Computed values

r2SCAN+rVV10 gives O3 on fluorinated monoclinic ZrO2(-111) with 18.0 F/nm² (associative (non-dissociative) adsorption at 0.75 nm⁻²) (remark: the surface is metastable, as it has a lower form) a shortest bond from adsorbate O to surface Zr of 2.63 Å and a largest change in O-O bond length on adsorption of 0.015 Å.